{"formula": "Si(100)-(2×1), with one NH2 and one H on each dimer, and every NH2 on the same side of the row", "case": "etch step (*Si)2(*SiH)Si(NH2) + HCl(g) → (*Si)2(*SiH)SiCl + NH3(g) (HCl replacing NH2), 1.18 nm² cell", "xc": "r2SCAN+rVV10", "remark": "this method missed its lab check on barriers; a higher saddle may lie on the way; a proton is already shared or passed in the adsorbed state; the saddle covers only a later part of the step", "E(TS) − E(adsorbed reactants) [eV]": 0.41}
{"formula": "hydroxylated ZrO2 (monoclinic) (-111), 4.5 bridging OH/nm^2", "case": "reaction O-Zr(C5H5)(NMe2)2* + O3 → O-Zr(C5H5)(NMe2)(NMeCH2-OOOH)* (oxidant's insertion; following O-H* + ZrCp(NMe2)3 → O-Zr(C5H5)(NMe2)2* + HNMe2; the grafted Zr is bonded to two O of the surface), surface supercell of 1.33 nm²", "xc": "HSE06-D3(BJ)//r2SCAN+rVV10", "remark": "not checked against measurements; other bonds change too", "overall reaction energy, from the separated reactants to the product [eV]": -2.74}
{"formula": "aqueous Si-Si bond oxidation by H2O2 with added NH3 in the Si(SiH3)2F-SiH3 cluster used to model silicon", "case": "stepwise oxidation by 1 molar preassociated etchant with 3 added explicit waters", "xc": "ωB97M-V/SMD//B3LYP-D4", "remark": "this method missed its lab check", "ΔG of the reactant complex vs. separated reactants (25 °C) [kJ mol⁻¹]": 22.6, "ΔG of the adduct intermediate with respect to the separate reactants at 25 °C [kJ mol⁻¹]": 1.9, "second transition-state free energy at 25 °C for silicon–oxygen bond formation with hydrogen transfer and cleavage of the Si–Si and O–O bonds, referenced to infinitely separated reactants [kJ mol⁻¹]": 33.3, "relative Gibbs energy of the post-reaction complex (25 °C, separated reactants as zero) [kJ mol⁻¹]": -499.5}
{"formula": "amorphous ternary oxide containing gallium and zinc in a mole ratio of 1 to 5", "case": "O atom (bonded to 1 Ga and 3 Zn; 2.75 Å from the defect) at an O vacancy holding one H (charge +1; as H on metal; the missing O was bonded to 2 Ga and 1 Zn; nearest metals Ga at 1.7 Å, Zn at 2.0 Å, Ga at 2.9 Å, Zn at 3.1 Å and Ga at 3.4 Å)", "xc": "HSE06 on r2SCAN geometries", "remark": "such values missed their lab check; a learned potential made the glass; the sign means little, as η is near 1", "C_Q(¹⁷O) [MHz]": 2.21}
{"formula": "hexagonal boron nitride", "case": "C–N complex (C_{B}–N_{B}), at the measured lattice, charge 0, spin 1/2, about C1 symmetry, nucleus: N with 1 N at 1.40 Å and 2 B at 1.43 to 1.47 Å, 1.4 Å from the atom with the most spin", "xc": "hybrid DFT (HSE06)", "¹⁴N Fermi contact hyperfine constant [MHz]": -3.53, "dipolar hyperfine coupling T of ¹⁴N (A∥ = A_iso + 2T) [MHz]": 2.60, "¹⁴N quadrupole coupling constant e²qQ/h [MHz]": 3.76, "nuclear quadrupole coupling asymmetry η": 0.41, "local spin population from Voronoi analysis [electrons]": 0.043, "s-projected spin magnetization within the atom's PAW sphere [electrons]": -0.001}
{"formula": "titanium aluminum nitride TiAlN2", "sg": "I41/amd", "case": "Ga diffusion by exchange with a vacancy, ordered compound, not a random alloy, X_N–V_N pair (X = migrating atom)", "xc": "optB86b-vdW on r2SCAN geometries", "remark": "the same calculation in r2SCAN missed its lab check", "Q at fixed vacancy concentration [eV]": 2.65}
{"formula": "amorphous ternary oxide containing indium and gallium in a mole ratio of 1 to 2", "case": "Ga atom (bonded to 5 O; 3.07 Å from the defect) at interstitial H (charge +1; as a hydroxyl; nearest metals Ga at 2.4 Å, Ga at 2.4 Å, Ga at 3.0 Å, Ga at 3.1 Å and In at 3.4 Å)", "xc": "DFT (r2SCAN)", "remark": "such values missed their lab check; a learned potential made the glass", "⁷¹Ga quadrupolar coupling constant C_Q [MHz]": -24.5, "asymmetry parameter of the nuclear quadrupole interaction": 0.19}
{"formula": "wurtzite aluminum nitride", "sg": "P63mc", "case": "Re at the Al position, spin-polarized, total moment 1 μB at charge state -1 and 0 μB at charge state -2, not the lowest-energy structure but a metastable one at charge state -1", "xc": "DD-r2SCAN", "remark": "a lower electronic state was found", "configuration-coordinate difference ΔQ between the q = -1 and q = -2 equilibrium geometries [amu^½ Å]": 3.43, "maximum ionic displacement between the -1 and -2 charge states [Å]": 0.23}
{"formula": "amorphous In-Ga oxide (In:Ga = 1:1)", "case": "O atom (bonded to 3 In and 1 Ga; 2.87 Å from the defect) at interstitial H (charge -1; as a hydroxyl; nearest metals In at 2.5 Å, In at 2.5 Å, In at 2.6 Å, In at 2.8 Å and Ga at 3.0 Å)", "xc": "HSE06 on r2SCAN geometries", "remark": "such values missed their lab check; a learned potential made the glass; metals trap two of the electrons, and in HSE06 such forms are almost never as stable as charge +1; includes a lasting rearrangement of the glass", "C_Q(¹⁷O) [MHz]": -2.74}
{"formula": "α-quartz SiO2(10-10) with 7.6 vicinal silanols per nm²", "case": "intact adsorbed AlMe2Cl, surface concentration Γ = 0.76 nm⁻²", "xc": "r2SCAN on r2SCAN+rVV10 geometries", "ΔE_vac relative to the adsorbate-free surface [eV]": 0.34}
{"formula": "MoC", "sg": "P-6m2", "case": "dissolved Bi, rich limits set by the pure elements or spontaneous vacancies, ignoring other compounds", "xc": "optB86b-vdW on r2SCAN geometries", "remark": "the same calculation in r2SCAN missed its lab check", "activation energy for C-vacancy-mediated diffusion at equilibrium under Mo-rich conditions, referenced to the most stable site [eV]": 6.62, "equilibrium activation energy Q for diffusion via C vacancies in the C-rich limit, measured from its lowest-energy site [eV]": 7.97}
{"formula": "Si2CN4", "sg": "Aea2", "case": "interstitial Ti", "xc": "hybrid DFT (HSE06)", "remark": "a lower state may be missing; a charge may not be stable; the carriers may be the host's own; this method missed its lab check", "q_min (lowest stable charge state) [e]": -3}